## tetragonal P2O2Se (I4/mmm)
HSE06 results
formation energy: -0.05 eV/atom

## cubic TaAlAg4 (F-43m)
LDA results
remark: doubtful: it includes the strain energy of another functional's geometry
formation energy: 0.49 eV/atom

## hexagonal CaTiB4 (P6/mmm)
HSE06 results
formation energy: -0.62 eV/atom

## orthorhombic Ca3Mg4Ag2La3 (Imm2)
PBEsol results
formation energy: -0.13 eV/atom

## CaSn2Bi (P4/mmm)
PBEsol results
formation energy: -0.45 eV/atom

## rhombohedral ordered PbS0.8Se0.2 (R-3m)
PET-OMAD-S (machine-learned potential) results
formation energy: -0.54 eV/atom

## FrLuS2 (P63/mmc)
LAK results
remark: doubtful: it includes the strain energy of another functional's geometry
formation energy: -2.05 eV/atom

## tetragonal V2Al (I4/mmm)
HSE06 results
remark: doubtful: it includes the strain energy of another functional's geometry
formation energy: -0.28 eV/atom

## hexagonal Ta4GeC2P (P-6m2)
LAK results
formation energy: -0.62 eV/atom

## Hf4S7Te (Pm)
HSE06+D3(BJ) results
formation energy: -1.76 eV/atom

## Sc2ZrAuCu2Al3 (Amm2)
LDA results
remark: doubtful: it includes the strain energy of another functional's geometry
formation energy: -0.55 eV/atom

## hexagonal Mg4SnC2Sb (P-6m2)
BEEF-vdW results
formation energy: 0.31 eV/atom

## hexagonal TaC2 (P6/mmm)
PET-MAD-S 1.6 (machine-learned potential) results
remark: doubtful: it relaxed to a cell whose proportions differ from the given one's by over 8%
formation energy: 1.29 eV/atom

## high-cristobalite AlPO4
r2SCAN results
formation energy: -2.91 eV/atom
measured: AlPO4 (phase not stated): formation enthalpy -1733.8 kJ/mol (single crystal, 298 K)

## tetragonal ordered TiAuCuIn0.5Al0.5 (P-4m2)
PET-OMat-S (machine-learned potential) results
formation energy: -0.29 eV/atom

## triclinic ordered Mg0.25Zn0.75GeAs2 (P1)
PBEsol results
formation energy: -0.14 eV/atom